[r2SCAN] La4Ni2GaGe4 (space group No. 12): average Bader volume of La = 22.8 Å³, average Bader volume of Ni = 16.4 Å³, average Bader volume of Ga = 27.4 Å³, average Bader volume of Ge = 23.3 Å³
[r2SCAN] RbAu(SO4)2 (space group P-1): elastic constant C24 = 3.4 GPa, elastic constant C25 = -0.1 GPa, elastic constant C26 = 2.2 GPa, elastic constant C34 = 8.3 GPa, elastic constant C35 = 1.4 GPa, elastic constant C36 = -4.0 GPa
[r2SCAN] Ti2Ni9Zn (space group P4/mmm) (remark: metallic, and in good metals electrons carry most of the heat): bulk-to-shear modulus ratio = 2.07, P-wave velocity V_P = 6.33 km s⁻¹, transverse elastic wave velocity v_t = 3.43 km s⁻¹, mean sound velocity v_m = 3.83 km s⁻¹, Debye temp. = 508 K, κ_ph,min = 1.5 W/m-K
[r²SCAN+rVV10] K2IF (space group No. 129): basal-plane hole effective mass = 2.1 m_e, hole effective mass along c = 16 m_e
[r2SCAN] BaCuP (space group No. 187): solar absorptance of an opaque sample = 63 %, visible light transmittance of a 10 nm film = 33 %, width of the photon-energy range with hyperbolic dispersion = 0.00 eV, interband ε_2 averaged over 800–2500 nm = 0.82
[r²SCAN+U] Np2O2Br5 (space group No. 12): average partial charge on neptunium by Bader partitioning = 2.44 e, average partial charge on oxygen by Bader partitioning = -1.05 e, average partial charge on bromine by Bader partitioning = -0.56 e
[r2SCAN] MnNiRuAl (space group No. 216): density of electronic states at ε_F = 0.25 per eV per atom
[r2SCAN] Y2Nb3Ge4 (space group Pnma): elastic constant C44 = 103 GPa, elastic constant C55 = 87.5 GPa, elastic constant C66 = 84.4 GPa